DFT results

With r²SCAN, we obtain for Zn_In-N_O in bixbyite indium oxide (space group Ia-3) (charge +3, C1 symmetry, local vibrational mode: the 2nd highest of 3, an asymmetric O-N-O stretch) a kinetic energy distribution (KED) fraction for the N atom in the defect of 0.61, a squared amplitude of the normalised mass-weighted eigenvector on one O atom at a distance of 1.35 Å from the defect N of 0.20, a squared amplitude of the normalised mass-weighted eigenvector on one O atom at a distance of 1.34 Å from the defect N of 0.17 and an angle between ⟨110⟩ and the displacement of the defect N atom of 4 deg.
Calculations on Be_i-Ca_Ga in wurtzite gallium nitride (space group P63mc) (charge +1, C1 but nearly Cs symmetry, local vibrational mode: the 8th highest of 9 found about its light atoms, in a phonon gap) with r²SCAN (remark: further local modes may be missing) yield a mode KE fraction on one Ga (2.31 Å from defect Be) of 0.04 and an inclination to the c axis of the motion of the beryllium atom in the defect of 40 deg.
Calculations on Ta_W-N_Se in 2H-tungsten diselenide (space group P63/mmc) (2H polytype, at the measured lattice, charge 0, Cs symmetry, local vibrational mode: the highest of 4) with r²SCAN yield a kinetic energy distribution (KED) fraction for the N atom in the defect of 0.96 and an inclination to the c axis of the motion of the nitrogen atom in the defect of 67 deg.
Calculations on Mg on Si's site next to interstitial F in 4H-SiC (space group P63mc) (4H polytype, charge -1, C1 but nearly Cs symmetry, local vibrational mode: the 4th highest of 6 found about its light atoms, mostly of atoms other than the defect's F and Mg) with r²SCAN (remark: the structure changed as it relaxed; further local modes may be missing; may lie within the host's longitudinal optical band) yield a mode KE fraction on one C (2.08 Å from defect Mg) of 0.32, a greater of the fractional contributions to the mode kinetic energy from the 2 C neighbours 2.03 Å away from the Mg of the defect of 0.18 and a lesser of the fractional contributions to the mode kinetic energy from the 2 C neighbours 2.03 Å away from the Mg of the defect of 0.11.
With r²SCAN, we obtain for Si_Zn-N_O in wurtzite zinc oxide (charge +1, Cs symmetry, local vibrational mode: the 10th highest of 10, in a phonon gap) a kinetic energy distribution (KED) fraction for the Si atom in the defect of 0.17, a KE(O)/KE(mode) for O at 1.69 Å from defect Si (maximum over 3 such atoms) of 0.14, a kinetic energy distribution (KED) fraction for the 2nd most contributing of 3 O atoms located 1.69 Å from the defect Si of 0.13, a fraction of the mode's kinetic energy on an O atom 1.69 Å from the defect's Si (3rd largest fraction among 3 such atoms) of 0.10, a greater of the fractional contributions to the mode kinetic energy from the 2 Zn neighbours 1.99 Å away from the N of the defect of 0.09 and a lesser of the fractional contributions to the mode kinetic energy from the 2 Zn neighbours 1.99 Å away from the N of the defect of 0.08.
With r²SCAN, we obtain for Si_In-Be_In in zinc blende indium phosphide (space group F-43m) (charge 0, Cs symmetry, local vibrational mode: the 8th highest of 12 found about its light atoms, in a phonon gap) (remark: further local modes may be missing; the cell may be too small) a lesser of the fractional contributions to the mode kinetic energy from the 2 P neighbours 2.24 Å away from the Be of the defect of 0.03, a greater of the fractional contributions to the mode kinetic energy from the 2 P neighbours 2.32 Å away from the Si of the defect of 0.02 and a lesser of the fractional contributions to the mode kinetic energy from the 2 P neighbours 2.32 Å away from the Si of the defect of 0.02.